compound; space group; case; theory; result
C; Fd-3m; Mg on C's site next to O on C's site, charge -2, Cs symmetry, atom: the defect's O, with 2 C and 1 Mg as neighbours; HSE06 at r2SCAN's lattice; ωE (stiffest axis, all other atoms clamped) 1007 1/cm
2H-tungsten(IV) sulfide; P63/mmc, hexagonal; Ta–N defect pair (Ta_W–N_S), 2H polytype, at the measured lattice, charge -1, Cs symmetry, atom: the defect's N, with 2 W and 1 Ta as neighbours; r2SCAN; "ωE (stiffest axis, all other atoms clamped) 602 1/cm; single-atom vibrational frequency along the axis of intermediate stiffness with all other atoms frozen 592 1/cm; Einstein wavenumber along the softest principal axis (all other atoms fixed) 563 1/cm"